Calculated properties

Calculations on LiCrBr4 in P2/m with r²SCAN+rVV10 yield a formation energy of -1.3 eV per atom.
With r²SCAN+rVV10, for the best-conducting or the mean polarisation, we obtain for LaSrTe₂ in P3̄m1, No. 164 an energy of the lowest plasmon for the best-conducting or the mean polarisation of 1.36 eV.
Calculations on the As₃SbTe₆ (010) surface in Cm, No. 8 with r²SCAN+rVV10 yield a surface energy of 0.4 J/m².
Calculations on the SbSc₅Se₄ (010) surface in Immm, No. 71 with r²SCAN yield a surface energy of 0.5 J/m².
Calculations on the (210) surface of KMgBO3 in P213 with r²SCAN yield a surface energy of 0.8 J/m².
With r²SCAN, we obtain for the (010) surface of Ag2HgGeSeS3 in Pmn21 a surface energy of 0.2 J/m².
With r²SCAN, we obtain for Ga₃Sb₃Sc₁₀ in P6̄2m, No. 189 a formation energy of -0.8 eV per atom.
With r²SCAN, we obtain for Pt₂Sm₅Te₂ in Cmcm, No. 63 a density of 9.27 g/cm³, an energy above competing phases of 48 meV/atom and a states at Fermi level of 0.75 per eV per atom.